Computed values

Within ωB97M-V/SMD//B3LYP-D4, the first transition state in the aqueous cleavage of the Hf-O bond of Hf(OSiH3)2(OH)-OSiH3 (a cluster model of a silicate of Hf) by HF with H3O⁺ (3 further explicit waters, etchant at 1 mol/L, its parts already together, a path on which the metal first binds the new group; at this point: Hf-F forms and H transfer) is found to have a Hf-O Wiberg bond order (bond to the leaving group) of 0.83, an IAO charge on the central Hf atom of 1.73 e, an IAO partial charge of the leaving oxygen atom of -0.92 e and a Hf-F Wiberg bond order (forming bond) of 0.10.